Calculated properties

* monoclinic hafnia, Ta–C complex (Ta_Hf–C_O), charge -2, spin 1/2, on the O site with 4 Hf at a mean 2.20 Å, about C1 symmetry, nucleus: Hf with 7 O at 2.05 to 2.26 Å, 3.43 Å from the atom with the most spin: HSE06 (remark: hardly checked against measurements for such a metal; the isotropic part lacks core polarization) ¹⁷⁷Hf principal hyperfine coupling constant (smallest in magnitude) 13.5 MHz, principal component of A(¹⁷⁷Hf) with the second-largest magnitude 13.9 MHz, ¹⁷⁷Hf A-tensor eigenvalue of largest magnitude 14.5 MHz
* HZO (HfZrO4) (#7), Si–Mg complex (Si_Hf–Mg_Hf), polar orthorhombic phase, Hf and Zr in alternate (001) planes, charge -1, spin 1/2, about C1 symmetry, nucleus: Hf with 7 O at 2.04 to 2.20 Å, 2.04 Å from the atom with the most spin: HSE06 (remark: this charge is never the stable one; the isotropic part lacks core polarization) ¹⁷⁷Hf principal hyperfine coupling constant (smallest in magnitude) -25.2 MHz, principal component of A(¹⁷⁷Hf) with the second-largest magnitude -26.4 MHz, ¹⁷⁷Hf A-tensor eigenvalue of largest magnitude -27.2 MHz
* hafnon (hafnium silicate), vacancy–Al complex (V_O–Al_Si), charge 0, spin 1/2, about Cs symmetry, nucleus: Hf with 7 O at 2.05 to 2.24 Å, 3.64 Å from the atom with the most spin: HSE06 (remark: the isotropic part lacks core polarization) ¹⁷⁷Hf principal hyperfine coupling constant (smallest in magnitude) 65.4 MHz, principal component of A(¹⁷⁷Hf) with the second-largest magnitude 69.0 MHz, ¹⁷⁷Hf A-tensor eigenvalue of largest magnitude 94.2 MHz